Simulation summary

| Crystal | Space group | System | Method | Remark | Calculated Eg [eV] | expt. |
|---|---|---|---|---|---|---|
| ZrNi2Sn(10-10) surface | P63/mmc | 3.7 Å thick | DFT (r2SCAN) | - | 0.00 | bulk ZrNi2Sn (Heusler, Fm-3m): band gap = 0 eV (a metal, no gap) |
| CdAs2 | Pna21 | (100) surface, 10.3 Å film | DFT (PBEsol) | - | 1.02 | bulk CdAs2 (tetragonal, I4122): band gap = 1.0 eV |
| CsNa2F3 | Immm | - | HSE12s | - | 8.10 | - |
| In3Al2N4As(11-20) surface | R3m | 5.3 Å thick | HSEsol | - | 0.95 | - |
| Pd4Cu5 | Immm | - | HISS | - | 0.00 | - |
| LiVTiSe4(010) surface | Cm | 6.9 Å thick | DFT (LDA) | - | 0.00 | - |
| ZrTiSi2Te2 | P4mm | - | HISS | doubtful: it relaxed to a cell whose proportions differ from the given one's by over 8% | 0.00 | - |
| Li9BiSb2 | Immm | - | GW (G₀W₀@r2SCAN) | - | 1.22 | - |